Computed values

Formula  Symmetry  Functional  Bulk modulus K [GPa]
Mo2WAl  P4/mmm  MACE-MPA-0 (machine-learned potential)  217